Computed values

one-shot HSE06 on r2SCAN+rVV10 orbitals and geometries predicts that a free-standing (011) film of 8 cation layers cut from antipolar orthorhombic (Pbca) HfO2 (indexed on a 10.0 × 5.2 × 5.0 Å cell, with 3 H2O taken up on each face per 72 Å² cell) (remark: not checked against measurements; sensitive to the arrangement of H) has a ΔIP vs. bare film (bulk VBM reference, mean of both surfaces) of -0.11 eV. one-shot HSE06 on r2SCAN+rVV10 orbitals and geometries predicts that a T-phase (P42/nmc) ZrO2 (101) film with 5 layers of metal ions and vacuum on both sides (indexed on a 3.6 × 3.6 × 5.2 Å cell, with 3 H2O taken up on each face per 45 Å² cell) (remark: not checked against measurements; sensitive to the arrangement of H) has a ΔIP vs. bare film (bulk VBM reference, mean of both surfaces) of -1.09 eV.